Computed values

LDA predicts that Fe6InSi [R-3m] (remark: doubtful: it includes the strain energy of another functional's geometry) has a formation energy of 0.01 eV per atom.

PBEsol gives AuInGeS4 [I-4] an electron effective mass of 0.16 electron masses.

r2SCAN predicts that Pb₅S₂SeTe₂ [I4mm, tetragonal] has a lattice constant a of 4.420 Å, a lattice constant c of 31.97 Å, a density of 7.626 g/cm³, a mean distance to the nearest neighbour of 2.937 Å, a shortest distance from Se to its first shell of neighbours of 2.867 Å and a longest distance from Se to its first shell of neighbours of 3.126 Å.

r²SCAN+D3(BJ) gives ZrGeO₄ [P4/nbm, tetragonal] (+2% biaxial strain in the (001) plane, other dimensions held) (remark: doubtful) a hole mass (harmonic mean over directions) of 2.218 m_e.

B3LYP predicts that Ba₂LaAcO₄I₂ [Amm2, orthorhombic] has a computed smallest direct gap of 5.101 eV and a median energy of the optical transitions of 8.980 eV.

PBEsol predicts that Co₂GaGe [Fm3̄m, cubic] (on the lattice of Co2AlGe) has an elastic Debye temperature of 396.4 K.

TM gives Sn₅S₆Te₄ [P3m1, trigonal] (+1.6% biaxial strain in the (0001) plane, other dimensions held) a density of states within about 0.4 eV of the Fermi level of 0.243 states/eV per atom.

PET-OMat-S+D3(BJ) (machine-learned potential) gives C₄H₁₂F₄O₂Se₂Sn₂ [P1̄, triclinic] (at 0.5 GPa) (remark: without LO-TO splitting) a highest zone-center phonon of 3109 cm⁻¹.

PBEsol gives Mg₂Cd₅Te₇ [R3m, rhombohedral] (+2.25% biaxial strain in the (0001) plane) a hole mass (harmonic mean over directions) of 0.219 m_e, an energy relative to the unstrained cell of 6.950 meV/atom and a mean in-plane stress, positive in tension of 1.506 GPa.

r2SCAN predicts that Cr₂ZrTi₂CP₄ [Imm2, orthorhombic] has a density of 4.750 g/cm³, a mean distance to the nearest neighbour of 2.378 Å, a lattice constant a of 3.408 Å, a lattice constant b of 4.968 Å, a lattice constant c of 17.63 Å and a mean distance from the P site to its 6 nearest neighbours of 2.521 Å.

GFN1-xTB (tight binding) gives Sn2GeSi5 [Cmm2] a volume of 23.6 Å³ per atom.

MACE-MPA-0 (machine-learned potential) predicts that U₂PtC₂ [I4/mmm, tetragonal] has a formation energy of -0.38 eV per atom.